Calculated properties

With r2SCAN, we obtain for SiGe:Mg (F-43m, [Mg] = 1.5×10²¹ cm⁻³, 6.25% of the Ge sublattice) (ordered alloy, neutral dopants in a periodic supercell, undoped r2SCAN lattice parameters, -43m site symmetry) (remark: not checked against measurements) a mean NN distance dNN of Mg of 2.542 Å, a Mg displacement from the substitutional site of 0.00 Å and an average nearest-neighbor distance of the replaced atom in the undoped crystal of 2.402 Å.